{"formula": "amorphous Nb2O5", "case": "reaction Nb-O + HF → Nb-F + H-O of one molecule with one Nb-O bond, at one 2 Å bond picked as typical, with the attacked Nb bonded to 6 O, and the leaving O to 2 Nb at an angle of 163° to the bond", "xc": "r2SCAN on r2SCAN+rVV10 geometries", "remark": "not checked against measurements; a learned potential made the glass; other bonds change too; the search is unsure in glasses with a metal", "initial-state energy (molecule next to the bond) referenced to the free gas and the bare glass [eV]": -0.67}
{"formula": "amorphous La2Si2O7", "case": "reaction Si-O + HBr → Si-Br + H-O of one molecule with one Si-O bond, at one 1.66 Å bond picked as typical, with the attacked Si bonded to 4 O, and the leaving O to 2 Si at an angle of 118° to the bond", "xc": "r2SCAN on r2SCAN+rVV10 geometries", "remark": "not checked against measurements; a learned potential made the glass; other bonds change too; the search is unsure in glasses with a metal", "initial-state energy (molecule next to the bond) referenced to the free gas and the bare glass [eV]": 2.31}
{"formula": "amorphous Si-O-C network in which 9% of the atoms are C and none are H (model stoichiometry Si42C10O64)", "case": "reaction Si-O + HBr → Si-Br + H-O of one molecule with one Si-O bond, at one 1.67 Å bond picked for a low product, with the attacked Si bonded to 4 O, and the leaving O to 2 Si at an angle of 133° to the bond", "xc": "PBE0-D3(BJ) on r2SCAN+rVV10 geometries", "remark": "not checked against measurements; the glass is a bond-switching model", "initial-state energy (molecule next to the bond) referenced to the free gas and the bare glass [eV]": -0.56}
{"formula": "GeSe2 (amorphous)", "case": "reaction Ge-Se + HCl → Ge-Cl + H-Se of one molecule with one Ge-Se bond, at one 2.5 Å bond picked for a low transition state, with the attacked Ge bonded to 3 Se, and the leaving Se to 2 Ge at an angle of 93° to the bond", "xc": "r2SCAN on r2SCAN+rVV10 geometries", "remark": "not checked against measurements; a learned potential made the glass", "initial-state energy (molecule next to the bond) referenced to the free gas and the bare glass [eV]": -0.18}